First-principles data

| Compound | Symmetry | Method | Plasma energy [eV] | Fermi-surface rms average of v_F [×10⁵ m/s] | Figure of merit ρ_0λ [×10⁻¹⁶ Ω m²] | Lowest free-carrier plasma energy [eV] | Maximum plasma frequency [eV] | ρλ product along the best axis [×10⁻¹⁶ Ω m²] |
|---|---|---|---|---|---|---|---|---|
| rhombohedral Ga7Mg3Pd2 | R-3m | DFT-r2SCAN | 5.82 | 8.09 | 12.6 | 4.45 | 6.39 | 10.8 |
| hexagonal IrNiTa | P63/mmc | DFT-r2SCAN | 2.97 | 4.78 | 28.1 | 2.54 | 3.68 | 18.1 |